formula  symmetry  theory  result
barium scandium oxide (Ba₅Sc₆O₁₄)  Cmc2₁, no. 36  r2SCAN  average volume of barium atoms by Bader partitioning 25.7 Å3; average volume of scandium atoms by Bader partitioning 10.2 Å3; average volume of oxygen atoms by Bader partitioning 19.3 Å3
Fe₃Cr₂V(PO₄)₆  P1, no. 1  r2SCAN+U shifted to the HSE06 gap  index of refraction at 589 nm for light polarized 58° from the c-axis 1.87; refractive index n at 53° from [010] (λ = 589 nm) 1.88; index of refraction at 589 nm for light polarized 35° from the c-axis 1.93